First-principles data

Q: What does rev-vdW-DF2//r2SCAN+rVV10 give for OH adsorbate on a clean amorphous HfO2 substrate (coverage 0.84 × 10¹⁴ cm⁻², molecular state) (remark: not checked against measurements; one small patch, and a learned potential made the glass)?
A: The ΔE_ads (negative means binding) is -2.16 eV.

Task: estimate the ωB97M-V//r2SCAN+rVV10 result for N2 adsorbed on fluorinated bixbyite In2O3(111) with 3.4 bridging F per nm² (coverage 0.56 × 10¹⁴ cm⁻², molecular state) (remark: not checked against measurements).
Answer: ΔE_ads (negative means binding) -0.26 eV

Q: What does r2SCAN+rVV10//rev-vdW-DF2 give for PF3 adsorbate on NiAl(100), Al-terminated (remark: the same calculation in rev-vdW-DF2 missed its lab check)?
A: The binding energy to the surface (negative if bound) is -2.56 eV and the formation energy w.r.t. HF(g) + PH3(g) + H2(g) is -3.95 eV.

Task: estimate the RPBE//rev-vdW-DF2 result for CO* on Rh(100) (remark: the same calculation in rev-vdW-DF2 missed its lab check).
Answer: binding energy to the surface (negative if bound) -1.66 eV and formation energy w.r.t. CH4(g) + H2O(g) + H2(g) 1.06 eV

Q: What does r2SCAN+rVV10 give for EtSH adsorbed on bare rutile GeO2(110) (coverage 0.93 × 10¹⁴ cm⁻², molecular state) (remark: not checked against measurements; depends on the slab's thickness)?
A: The ΔE_ads (negative means binding) is -1.61 eV.

Task: estimate the RPBE//rev-vdW-DF2 result for SiH3CH3 on Co/Si-terminated CoSi2(110) (remark: the same calculation in rev-vdW-DF2 missed its lab check; some starts fell apart, so it may be short-lived).
Answer: binding energy to the surface (negative if bound) 0.16 eV and formation energy w.r.t. CH4(g) + SiH4(g) + H2(g) 0.48 eV

Q: What does RPBE//rev-vdW-DF2 give for NiCl2 on the Ni/Si-terminated (111) surface of NiSi at an initial H coverage of 2.6 atoms nm⁻² (slab area 1.16 × 10⁻¹⁴ cm² per cell) (remark: the same calculation in rev-vdW-DF2 missed its lab check on clean surfaces; the layer rearranges into a higher form than its reference, and a lower one may exist; it may split as it lands)?
A: The binding energy to the surface (negative if bound) is -2.73 eV and the change in adsorption energy relative to the clean surface (positive = weaker binding) is 0.22 eV.

Task: estimate the optB88-vdW//rev-vdW-DF2 result for Cu(P(CH3)3)(acac) adsorbed on Al-terminated θ-CuAl2(001) precovered with 15.9 Al per nm² (1.83 nm² cell, acac: acetylacetonate) (remark: the same calculation in rev-vdW-DF2 missed its lab check on clean surfaces; an adsorbed state may be short-lived).
Answer: binding energy to the surface (negative if bound) -2.97 eV